DFT results

cubic perovskite BaFeO₃ by HSEsol -> max. atomic spin moment m_s 3.690 μB
SnSi3O8 [P2/m], +1.5% uniaxial strain along [001], other dimensions held by DFT (PBEsol) (remark: without LO-TO splitting) -> highest Γ-point phonon frequency 897 cm-1